Computed values

Calculations on the surface dissociation step CH3N(CH3)CCH2* + * → CH3N(CH3)CCH* + H* on Al/Ni-terminated NiAl(110) with r2SCAN+rVV10//rev-vdW-DF2 (remark: not checked against measurements) yield a reaction energy (each species adsorbed separately) of 0.08 eV. Calculations on a Be substitutional (Be_C) in cubic diamond (carbon) (net charge -2 e) with r2SCAN yield an on-site force constant of Be (in any direction) of 31.7 eV/Å².